First-principles data

formula & system & functional & remark & ¹⁷O QCC (C_Q) [MHz] \\
\hline
non-crystalline InGaZnO4 & O atom (bonded to 1 In and 2 Ga; 2.89 Å from the defect) at an O vacancy (charge 0; the missing O was bonded to 1 Ga and 3 Zn; nearest metals Zn at 1.7 Å, Zn at 1.8 Å, Ga at 1.8 Å, Zn at 2.6 Å and In at 3.4 Å) & LAK on r²SCAN geometries & such values missed their lab check; a learned potential made the glass & 5.45 \\